DFT results

## Mo(CO)(ads) on β-Mo<sub>2</sub>N(001) (Mo/N-term.)
rev-vdW-DF2 results
minimum adsorbate–surface Mo–N distance: 2.13 Å
nearest-neighbor distance from adsorbate Mo to surface Mo: 2.34 Å
minimum adsorbate–surface C–Mo distance: 2.61 Å
minimum adsorbate–surface O–Mo distance: 2.19 Å
d(Mo–C) in the adsorbate: 1.92 Å
d(C–O) in the adsorbate: 1.23 Å

## Mo(NtBu)2(NMe2)2 adsorbed on amorphous Si3N4 with 4.3 NH2 and 4.3 NH per nm², coverage 0.43 per nm², intact
r2SCAN+rVV10 results
remark: partly dissociated, with a bond stretched by over 18%; one small patch, and a learned potential made the glass; the surface is metastable, as it has a lower form; a bond of the surface opens
shortest Mo-N bond length between adsorbate and surface: 2.27 Å
shortest N-Si bond length between adsorbate and surface: 1.83 Å
maximum change in Mo–N bond length upon adsorption: 0.390 Å
maximum change in C–N bond length upon adsorption: 0.039 Å
maximum change in C–H bond length upon adsorption: -0.014 Å